Computed values

orthorhombic tellurium (010) surface (space group P212121), 4.2 Å film by PET-OMAD-S (machine-learned potential) -> surface energy σ 0.10 J m⁻²
tetragonal Sc5Sb4S (110) surface (space group I4/mmm), 8.6 Å film by PET-MAD-S 1.6 (machine-learned potential) -> surface energy σ 0.51 J m⁻²
La4Au2Ag3 (space group P-3m1), (11-20) surface, 10.2 Å film by PET-OMAD-S (machine-learned potential) -> surface energy σ 0.84 J m⁻²
triclinic La3Pt3Ge (010) surface (space group P-1), 10.9 Å film by r²SCAN -> surface energy σ 0.78 J m⁻²
rhombohedral FeCu2Al4 (0001) surface (space group R-3m), 13.2 Å film by MS-B86bl (remark: doubtful: it includes the strain energy of another functional's geometry) -> surface energy σ 1.39 J m⁻²
CsLiMgS2 (space group I-4m2), (100) surface, 8.3 Å film by PBEsol -> surface energy σ 0.49 J m⁻²
hexagonal MnIr3 (11-20) surface (space group P-6m2), 8.0 Å film by MS1 (remark: doubtful: it includes the strain energy of another functional's geometry) -> surface energy σ 3.00 J m⁻²
LiNbIrAl (space group F-43m), (110) surface, 8.6 Å film by r2SCAN+SOC -> surface energy σ 2.32 J m⁻²